Computed values

r2SCAN meta-GGA predicts that the neutral Mg vacancy (V_Mg) in MgZrPdZn (space group F-43m, cubic) (pure-element reservoirs, 32-atom supercell) has a ΔEf of 2.48 eV.
DFT-LDA gives a neutral Ir vacancy in IrO2 (space group P42/mnm) (24-atom cell, Ir-rich) (remark: doubtful: it includes the strain energy of another functional's geometry) a ΔEf of 3.82 eV.
DFT (PBEsol) gives a neutral W-on-Nb antisite defect (W_Nb) (site 3 of 3) in TaNb₃W₂C₃ (space group P3m1, trigonal) (pure-element reservoirs, 36-atom supercell) a ΔEf of 0.69 eV.
r2SCAN+SOC predicts that a neutral Ag-on-Te antisite defect (Ag_Te) (next to 4 Ni) in AgNi₅Te₈ (space group I-4m2, tetragonal) (pure-element reservoirs, 28-atom supercell) (remark: doubtful: it includes the strain energy of another functional's geometry) has a ΔEf of 1.54 eV.
rVV10 gives a neutral Ga interstitial in In7GaSe8 (space group P3m1) (48-atom cell, from the pure elements) a ΔEf of 0.99 eV.
r2SCAN meta-GGA predicts that the neutral Mg vacancy (V_Mg) in Mg₂IrSi₂ (space group P4/mbm, tetragonal) (pure-element reservoirs, 40-atom supercell) has a ΔEf of 1.68 eV.
r2SCAN meta-GGA predicts that a neutral Mg-on-Pt antisite defect (Mg_Pt) (site 1 of 4) in Mg₂ZrPt₉ (space group P4/mmm, tetragonal) (pure-element reservoirs, 24-atom supercell) has a ΔEf of 0.44 eV.
PET-OMat-S (machine-learned potential) predicts that the neutral Rh vacancy (V_Rh) (next to 8 Pt and 4 Rh) in Rh₃Pt₅ (space group C2, monoclinic) (32-atom supercell, Rh-rich conditions) has a ΔEf of 0.98 eV.
r2SCAN meta-GGA gives a neutral P-on-Cr antisite defect (P_Cr) in CrPd₅P (space group P4/mmm, tetragonal) (pure-element reservoirs, 28-atom supercell) a ΔEf of 0.21 eV.
BEEF-vdW predicts that the neutral Cu vacancy (V_Cu) (next to 10 Cu and 2 Ni) in Ni₂Cu₇ (space group P-31m, trigonal) (27-atom supercell, Ni-rich conditions) (remark: doubtful: it includes the strain energy of another functional's geometry) has a ΔEf of 0.87 eV.
DFT (PBEsol) gives a neutral Al interstitial in LaPt3Al2 (space group P6/mmm) (36-atom cell, from the pure elements) (remark: doubtful) a ΔEf of 1.15 eV.
MACE-MPA-0 (machine-learned potential) gives the neutral Ca vacancy (V_Ca) in Ca₂Cu₇Al₃ (space group P2/m, monoclinic) (pure-element reservoirs, 24-atom supercell) a ΔEf of 2.78 eV.
SCAN+rVV10 predicts that the neutral Sb self-interstitial (Sbᵢ) in BaMoSbO₆ (space group P312, trigonal) (pure-element reservoirs, 27-atom supercell) (remark: doubtful: it includes the strain energy of another functional's geometry) has a ΔEf of 4.61 eV.
DFT-LDA predicts that a neutral Zn-on-C antisite defect (Zn_C) in V₄ZnC₂S (space group P-6m2, hexagonal) (pure-element reservoirs, 32-atom supercell) (remark: doubtful: it includes the strain energy of another functional's geometry) has a ΔEf of 4.15 eV.
DFT (PBEsol) predicts that a neutral Ti-on-Ru antisite defect (Ti_Ru) (next to 1 Ga, 6 Ru and 7 Ti) in Ti₂Ru₃Ga (space group P-3m1, trigonal) (pure-element reservoirs, 36-atom supercell) has a ΔEf of 0.98 eV.
r2SCAN+SOC predicts that a neutral Nb-on-Pd antisite defect (Nb_Pd) (site 2 of 4) in Hf₂NbPd₉ (space group P4/mmm, tetragonal) (pure-element reservoirs, 24-atom supercell) has a ΔEf of 1.96 eV.
HSE06+D3(BJ) predicts that a neutral Ti-on-Hf antisite defect (Ti_Hf) in ordered Hf₀.₅Ti₀.₅SSe (space group C2/m, monoclinic) (pure-element reservoirs, 36-atom supercell) (remark: doubtful: it includes the strain energy of another functional's geometry) has a ΔEf of 1.02 eV.
DFT (PBEsol) predicts that a neutral Al-on-As antisite defect (Al_As) (site 2 of 4) in ordered Ga₀.₄Al₀.₆P₀.₂As₀.₈ (space group Imm2, orthorhombic) (pure-element reservoirs, 30-atom supercell) has a ΔEf of 3.21 eV.
PET-OMAD-S (machine-learned potential) gives the neutral Ga self-interstitial (Gaᵢ) in Ba₄Ga₂O (space group P2₁/m, monoclinic) (pure-element reservoirs, 28-atom supercell) a ΔEf of -0.77 eV.
HSE06 hybrid DFT gives the neutral Rh vacancy (V_Rh) in RhPd₇ (space group Fm-3m, cubic) (32-atom supercell, Rh-rich conditions) (remark: doubtful: it includes the strain energy of another functional's geometry) a ΔEf of 1.17 eV.
MS-PBEl predicts that the neutral Ga vacancy (V_Ga) in Zr₃GaO (space group Cmcm, orthorhombic) (pure-element reservoirs, 30-atom supercell) (remark: doubtful: it includes the strain energy of another functional's geometry) has a ΔEf of 3.02 eV.
PET-OMat-S+D3(BJ) (machine-learned potential) predicts that a neutral H vacancy in KHBr2 (space group P63/mmc) (32-atom cell, from the pure elements) has a ΔEf of 1.01 eV.
DFT-LDA predicts that the neutral Zn vacancy (V_Zn) (site 1 of 2) in Cd₂ZnTe₃ (space group Pm, monoclinic) (pure-element reservoirs, 24-atom supercell) (remark: doubtful: it includes the strain energy of another functional's geometry) has a ΔEf of 2.45 eV.
r2SCAN meta-GGA gives the neutral Ni vacancy (V_Ni) in NiAl₄ (space group I4/mmm, tetragonal) (45-atom supercell, Al-rich conditions) a ΔEf of 0.13 eV.